Calculated properties

Pd3 Rb2 S4 (010) surface (space group Fddd), 8.0 Å film by LDA -> calculated band gap 0.00 eV
rutile VO$_{2}$ (110) surface, 12.8 Å film by rMS-RPBEl -> calculated band gap 0.00 eV; vs expt.: bulk VO2 (phase not stated): optical gap = 0.6 eV (semiconducting low-temperature phase, approximate, gradual absorption edge, optical absorption)
Ag1 Ca1 (space group Pm$\bar{3}$m) by PBEsol -> calculated band gap 0.00 eV
Au1 Cu1 In4 (101) surface (space group P4/mmm), 3.7 Å film by HSE06 -> calculated band gap 0.00 eV